MnNa2GeO4 (Pc) by r2SCAN+U → Mn-site Vzz 1.01 ×10²¹ V/m², Mn-site field-gradient asymmetry parameter 0.98, magnitude of the Mn quadrupole coupling constant 8.03 MHz, highest nuclear quadrupole resonance frequency of manganese 2.13 MHz, Ge-site Vzz 0.33 ×10²¹ V/m², Ge-site field-gradient asymmetry parameter 0.82
Zr3Ni2AuZn3 (P-62m) by r2SCAN → average volume per atom 16.4 A^3/atom